Within rVV10, SnW4S3Se7 [P3m1] (on the lattice of SnPt4S3Se7) is found to have a calculated bandgap of 0.00 eV.
AlBN2 [Pmn2_1] was studied in M06-2X, where its calculated bandgap equals 8.53 eV.
Within HSE06, PbCd3S4 [Cm] is found to have a calculated bandgap of 2.02 eV.
Within HSE06, Ca3SeTe2 [P-3m1] is found to have a calculated bandgap of 2.34 eV.
ordered In0.4Sc0.6N [C2/m] (fixed Y2Sc3N5 cell) was studied in LC-ωPBE, where its calculated bandgap equals 7.11 eV.
Within HSE06, NbAuAl [P6_3/mmc] is found to have a calculated bandgap of 0.00 eV.
Mg2CdS3 [Cc] was studied in PBEsol, where its calculated bandgap equals 2.45 eV.
Within r2SCAN, MgZn2N2 [P-3m1] (under biaxial strain of +2% in the (0001) plane) is found to have a calculated bandgap of 0.71 eV.
Within r2SCAN, Zr5Al [Cmmm] is found to have a calculated bandgap of 0.00 eV.
Ca4SbTe2Cl [I4/mmm] was studied in mBEEF, where its calculated bandgap equals 1.83 eV.
Within LDA+SOC, Heusler YCu2In [Fm-3m] is found to have a calculated bandgap of 0.00 eV.
Within MGGAC, Mg4Zn2S3Se3 [P3m1] (on the lattice of Cd4Zn2S3Se3) is found to have a calculated bandgap of 3.14 eV.
Nb3C [Cmcm] was studied in HSE06, where its calculated bandgap equals 0.00 eV.
Pt2NiIn [P4/mmm] was studied in HSE06, where its calculated bandgap equals 0.00 eV.
Within HSE06, Ba2SrB2O6 [C2/m] is found to have a calculated bandgap of 5.34 eV.
Se4I4BrCl3 [P1] was studied in GW (G₀W₀@r²SCAN), where its calculated bandgap equals 2.16 eV.
Zn5SSe2Te2 [R3m] was studied in HSE06, where its calculated bandgap equals 0.00 eV.
Within HSE06, Mg2NbAg3 [P4/mmm] is found to have a calculated bandgap of 0.00 eV.
Within TASK, Ba2CuAgCd2S5 [Cm] (under biaxial strain of +2.25% in the (001) plane) is found to have a calculated bandgap of 1.80 eV.
Within HISS, LaLuScCd3 [I4/mmm] (fixed LaLuScAg3 cell) is found to have a calculated bandgap of 0.00 eV.
Within HSE06, SrPdAs [P6_3/mmc] (fixed SrPdP cell) is found to have a calculated bandgap of 0.00 eV.
Within r2SCAN, ordered Sn0.3Ge0.1Si0.6 [R3m] (under +2.25% shear between [0001] and [11-20]) (remark: doubtful: the gap is so narrow that the bands may be crossed or inverted) is found to have a calculated bandgap of 0.07 eV.
L10 FePt [P4/mmm] (+3% uniaxial strain along [100], other dimensions held) was studied in HSE12s, where its calculated bandgap equals 0.00 eV.
RbScIn2Cl6 [R3] was studied in WC, where its calculated bandgap equals 2.78 eV.
Experimentally, YC2 (CaC2 type (C11a), body-centred tetragonal, I4/mmm) has a band gap of 0 eV (a metal, no gap). Within HSE06, yttrium dicarbide [C2/m] is found to have a calculated bandgap of 0.00 eV.
PbZn2Te3 [Imm2] was studied in GAM, where its calculated bandgap equals 1.01 eV.
Within HISS, ordered Ga0.4Al0.6P0.8As0.2 [Imm2] is found to have a calculated bandgap of 2.49 eV.
Within r²SCAN+rVV10, In4N2AsSb [Pmm2] is found to have a calculated bandgap of 0.00 eV.
Within HSE06, AlScIrPt [F-43m] (fixed MgScIrPt cell) is found to have a calculated bandgap of 0.00 eV.
Within HSEsol, MgNbIrNi [F-43m] is found to have a calculated bandgap of 0.00 eV.
Within LAK, Ta2W2O11 [R-3m] is found to have a calculated bandgap of 3.56 eV.
SrIn2S2Se2 [Cccm] was studied in SG4, where its calculated bandgap equals 1.94 eV.